Computed values

Crystal; Space group; System; Functional; Average DOS within approximately ±0.2 eV of the Fermi level [states/eV per atom]; Total energy per atom referenced to zero strain [meV per atom]; Shear stress component [GPa]
Ag2Cu3; R-3m; +2.25% shear strain between [1-100] and [0001]; r2SCAN; 0.272; 0.767; 0.701